Calculated properties

At the r²SCAN+rVV10 level, the reaction Ru(EtCp)2 → C14H17Ru* + H* (by C-H scission; Ru(EtCp)2 = bis(ethylcyclopentadienyl)ruthenium) at a full inhibitor layer of pyridine (bound by pyridine → C5H4N* + H*; 2.0 per nm²) on amorphous MoO3 with 4.1 OH per nm² (a model of molybdenum's native oxide) (1.46 nm² cell) (remark: not checked against measurements; a structure isn't fully relaxed; its electronic state is in doubt; one patch of a glass that a learned potential made) shows an energy of the adsorbed products relative to the separated reactants of 1.38 eV.
At the rev-vdW-DF2//r²SCAN+rVV10 level, the reaction C8H20NSi* → CH2* + C7H18NSi* at a full inhibitor layer of butyl(dimethylamino)dimethylsilane (bound by SiMe2(nBu)(NMe2) → SiC8H20N* + ½ H2; 1.9 per nm²) on clean ruthenium (0001) surface (1.57 nm² surface unit cell) (remark: r2SCAN+rVV10 missed its lab check on layers' densities and losses; the products may lie far above their lowest places) shows a reaction energy with products adsorbed of -0.25 eV.
According to ωB97M-V//r²SCAN+rVV10, the reaction HfCl4 → HfCl4* (between the inhibitors) at a full inhibitor layer of pinacolborane (bound by HBpin + H* → BC6H12O2* + H2; 3.3 per nm²), less one molecule per cell, on amorphous HfO2 film surface with an areal OH density of 6.7/nm² (1.19 nm² surface unit cell) (remark: not checked against measurements; one patch of a glass that a learned potential made) has an energy of the adsorbed products relative to the separated reactants of -2.15 eV.
According to r²SCAN+rVV10, the reaction C2H6Si* → CH3* + CH3Si* at a full inhibitor layer of dichlorodimethylsilane (bound by SiMe2Cl2 → SiC2H6* + 2 Cl*; 2.0 per nm²) on clean tungsten (110) surface (1.48 nm² surface unit cell) (remark: this method missed its lab check on layers' densities and losses; other bonds change too; the products may lie far above their lowest places) has a reaction energy with products adsorbed of -0.12 eV.
At the r²SCAN+rVV10 level, the reaction Ru(EtCp)2 → C14H17Ru* + H* (by C-H scission, on the surface's metal atoms; Ru(EtCp)2 = bis(ethylcyclopentadienyl)ruthenium) at a full inhibitor layer of benzaldehyde (bound by benzaldehyde → benzaldehyde*; 2.2 per nm²) on bare TiN(100) (1.78 nm² cell) (remark: not checked against measurements; other bonds change too) shows an energy of the adsorbed products relative to the separated reactants of 0.78 eV.
According to ωB97M-V//r²SCAN+rVV10, the reaction N-H* + Ru(dmpd)2 → N-Ru(dmpd)* + Hdmpd (Ru(dmpd)2 = bis(2,4-dimethylpentadienyl)ruthenium) on amorphous Si3N4 surface with 4.3 NH2 nm⁻² and 4.3 NH nm⁻² (1.16 nm² surface unit cell) (remark: not checked against measurements; its edge-sharing tetrahedra may be unusually reactive; one patch of a glass that a learned potential made; the slab has a lower form) has a reaction energy between isolated reactants and isolated products, surface annealed of 0.59 eV.
At the optB88-vdW//r²SCAN+rVV10 level, the reaction SiMe2(NMe2)2 → SiMe2(NMe2)* + NMe2* (with one of the surface's OH pulled off it and onto the Si in the product's settled form, so that the unit has no bond to the surface; SiMe2(NMe2)2 = bis(dimethylamino)dimethylsilane) on amorphous Al2O3 film surface with an areal OH density of 7.2/nm² (1.11 nm² surface unit cell) (remark: not checked against measurements; a product has no bond to the surface, and might desorb; one patch of a glass that a learned potential made; other bonds change too; the slab has a lower form) shows a reaction energy from the separated reactants to the adsorbed products, with the surface annealed of -1.60 eV.
At the r²SCAN+rVV10 level, the reaction Mo(CO)6 → Mo(CO)5* + CO* at a full inhibitor layer of diethyl sulfide (bound by Et2S → C2H5S* + C2H5*; 2.6 per nm²) on clean molybdenum (110) surface (1.54 nm² surface unit cell) (remark: not checked against measurements; other bonds change too; the inhibitors move aside, over an unknown barrier) shows an energy of the adsorbed products relative to the separated reactants of -2.53 eV.
At the rev-vdW-DF2//r²SCAN+rVV10 level, the reaction O-H* + MoOCl4 → O-MoOCl3* + HCl on hydroxylated rutile SnO2(110) carrying 4.7 terminal OH per nm² and 4.7 bridging OH per nm² (1.29 nm² surface unit cell) (remark: not checked against measurements; other bonds change too; sensitive to the slab's thickness) shows an energy of the adsorbed products relative to the separated reactants of -0.50 eV, a reaction energy from the separated reactants to the separated products of -0.06 eV and an energy required to desorb the gaseous product of 0.44 eV.
According to optB88-vdW//r²SCAN+rVV10, the reaction MoO2Cl2 → MoO2Cl* + Cl* at a full inhibitor layer of bis(dimethylamino)dimethylsilane (bound by SiMe2(NMe2)2 → SiC4H12N* + C2H6N*; 1.3 per nm²), less one molecule per cell, on bare TiSi2(001) in the C54 phase (1.57 nm² surface unit cell) (remark: not checked against measurements; its electronic state is in doubt; other bonds change too; the slab has a lower form) has an energy of the adsorbed products relative to the separated reactants of -6.23 eV.
At the HSE06-D3(BJ)//r²SCAN+rVV10 level, the reaction Ru(acac)(CO)2* + H2 → RuH(CO)2* + Hacac on Cu2O(100) with 5.6 bridging OH per nm² (a model of copper's native oxide), carrying the product of O-H* + Ru(acac)2(CO)2 → O-Ru(acac)(CO)2* + Hacac (1.43 nm² cell) (remark: not checked against measurements; the precursor's own reaction is doubtful; the reference surface relaxed to a lower form; the surface rearranged as it relaxed) shows an energy of the adsorbed products relative to the separated reactants of -1.24 eV, a reaction energy from the separated reactants to the separated products of 0.43 eV, a reaction energy between isolated reactants and isolated products, surface annealed of 0.29 eV and an energy required to desorb the gaseous product of 1.68 eV.
At the HSE06-D3(BJ)//r²SCAN+rVV10 level, the reaction [C4H9S]* + MoCl5 → Cl* + [C4H9S]MoCl4 at a full inhibitor layer of butanethiol (bound by BuSH + OH* → C4H9S* + H2O; 5.8 per nm²) on hexagonal La2O3(0001) surface with a hydroxyl density of 10.0 OH/nm² (1.20 nm² surface unit cell) (remark: not checked against measurements; other bonds change too; the slab has a lower form; the surface has many forms, and lower ones may exist) shows a reaction energy from the separated reactants to the separated products of -0.81 eV.
At the optB88-vdW//r²SCAN+rVV10 level, the reaction [C6H6N]* + NiCp2 → C5H5* + [C6H6N]Ni(C5H5) (NiCp2 = bis(cyclopentadienyl)nickel) at a full inhibitor layer of aniline (bound by aniline → C6H6N* + ½ H2; 5.4 per nm²), less one molecule per cell, on clean copper (111) surface (1.48 nm² surface unit cell) (remark: not checked against measurements) shows a reaction energy from the separated reactants to the separated products of 1.21 eV.
At the optB88-vdW//r²SCAN+rVV10 level, the reaction Si-H* + Hf(OtBu)4 → Si-Hf(OtBu)3* + tBuOH (Hf(OtBu)4 = tetrakis(tert-butoxo)hafnium) on 4H-SiC(0001), with one H on each top Si atom (1.56 nm² cell) (remark: not checked against measurements; on the hexagonally stacked one of this polytype's two terraces) shows a reaction energy from the separated reactants to the separated products of 0.71 eV.
According to r²SCAN+rVV10, the reaction Ru(cymene)(chd·H)* + H2 → Ru(chd·H)(H2)* + cymene (with further changes of bonds) on Si(100)-(2×1), with one H on each dimer atom, carrying the product of Si-H* + Ru(cymene)(chd) → Si-Ru(cymene)(chd·H)* (1.18 nm² cell) (remark: not checked against measurements; other bonds change too; the gaseous product is hardly bound there; the precursor's own reaction is doubtful) has an energy of the adsorbed products relative to the separated reactants of 0.17 eV.
According to optB88-vdW//r²SCAN+rVV10, the reaction WCl4* + H2 → WHCl3* + HCl on amorphous SiO2 with 4.1 OH per square nanometre, following O-H* + WCl5 → O-WCl4* + HCl (1.45 nm² surface unit cell) (remark: not checked against measurements; one patch of a glass that a learned potential made; the precursor's own reaction is doubtful; the slab has a lower form) has an energy of the adsorbed products relative to the separated reactants of 0.82 eV, a reaction energy from the separated reactants to the separated products of 1.33 eV and an energy required to desorb the gaseous product of 0.51 eV.
At the HSE06-D3(BJ)//r²SCAN+rVV10 level, the reaction Ru(cymene)(chd·H)* + H2 → Ru(chd·H)(H2)* + cymene (with the co-reactant's H-H bond parted) on amorphous TiO2 with 4.1 OH per nm², carrying the product of O-H* + Ru(cymene)(chd) → O-Ru(cymene)(chd·H)* (1.46 nm² cell) (remark: not checked against measurements; one patch of a glass that a learned potential made) shows an energy of the adsorbed products relative to the separated reactants of 0.42 eV, a reaction energy from the separated reactants to the separated products of 1.45 eV and an energy required to desorb the gaseous product of 1.03 eV.
According to optB88-vdW//r²SCAN+rVV10, the reaction [C4H10O3P]* + HfCl4 → Cl* + [C4H10O3P]HfCl3* at a full inhibitor layer of butylphosphonic acid (bound by BuPO3H2 → PC4H10O3* + ½ H2; 5.4 per nm²), less one molecule per cell, on clean cobalt (0001) surface (1.47 nm² surface unit cell) (remark: not checked against measurements) has an energy of the adsorbed products relative to the separated reactants of -1.14 eV.
According to ωB97M-V//r²SCAN+rVV10, the reaction O-H* + Ru(tmm)(CO)3 → O-Ru(CO)3(tmm·H)* (Ru(tmm)(CO)3 = tricarbonyl(trimethylenemethane)ruthenium) on Si0.5Ge0.5(100), with OH on each dimer's Si and H on its Ge, on alternate sides of the row (1.22 nm² cell) (remark: not checked against measurements; one random arrangement of the alloy) has an energy of the adsorbed products relative to the separated reactants of -0.77 eV.
At the optB88-vdW//r²SCAN+rVV10 level, the reaction MoF6 → MoF5* + F* on GaN(0001), with OH on three in four of the top Ga atoms and H2O on the rest (1.05 nm² cell) (remark: not checked against measurements; other bonds change too; the polar slab has an unscreened field; the slab has a lower form) shows a reaction energy from the separated reactants to the adsorbed products, with the surface annealed of -1.76 eV.
At the optB88-vdW//r²SCAN+rVV10 level, the reaction Ru(EtCp)* + H2 → RuH(EtCp)* + H* (with that H on an atom that held the fragment) on hydroxylated monoclinic ZrO2(-111), with 4.5 bridging OH per nm², carrying the product of O-H* + Ru(EtCp)(dmpd) → O-Ru(EtCp)* + Hdmpd (1.33 nm² cell) (remark: not checked against measurements; the reference surface relaxed to a lower form; the surface rearranged as it relaxed) shows an energy of the adsorbed products relative to the separated reactants of -0.57 eV.